First-principles data

DFT (r2SCAN) predicts that the (501) facet of scandium tungsten nitride (ScW2N4) in Pnnm has a surface energy of 1.72 J/m². DFT (r2SCAN) predicts that the (110) surface of Li2Cu2HgZnSnSiS8 in P2 has a surface energy of 0.49 J/m². DFT (r2SCAN) predicts that the (10-11) surface of TiTa2N3 in P63/mmc has a surface energy of 2.40 J/m². DFT (r2SCAN) predicts that the (111) facet of Sc-Mg-Fe-Ir compound ScMgFe2Ir4 in P4/mmm has a surface energy of 2.37 J/m². DFT (r2SCAN) predicts that the (011) surface of Lu12Zr11PO41N in Cm has a surface energy of 1.17 J/m². r2SCAN+rVV10 predicts that the (100) surface of TlF3·H2O in C2/m has a surface energy of 0.28 J/m². DFT (r2SCAN) gives the (-131) surface of TlDy15O23(O2) in P1 a surface energy of 1.08 J/m². DFT (r2SCAN) predicts that the (111) facet of Lu-Cu-Al compound Lu2CuAl in P4/mmm has a surface energy of 1.42 J/m². DFT (r2SCAN) gives the (110) facet of strontium zirconium tungsten nitride (SrZrW2N6) in C2/c a surface energy of 1.04 J/m². DFT (r2SCAN) gives the Lu3As5O12 (01-12) surface in R3 a surface energy of 0.77 J/m². DFT (r2SCAN) gives the (12-1) facet of hafnium zirconium aluminum boride (HfZrAl19B42) in Pm (remark: perhaps lowered by a distortion) a surface energy of 1.59 J/m². DFT (r2SCAN) predicts that the (010) surface of Hf2Ta4Rh7Sb7 in P1 (remark: may be polar) has a surface energy of 1.70 J/m². DFT (r2SCAN) gives the Na3Ge5TaO14 (10-11) surface in P321 a surface energy of 0.92 J/m². DFT (r2SCAN) predicts that the LaY5W4Sb2O24 (21-1) surface in P2 has a surface energy of 0.71 J/m². DFT (r2SCAN) predicts that the Ta2AlC MAX phase (20-21) surface in P6_3/mmc has a surface energy of 2.41 J/m². DFT (r2SCAN) predicts that the (0001) surface of RbNbTe2 in P63/mmc has a surface energy of 0.40 J/m².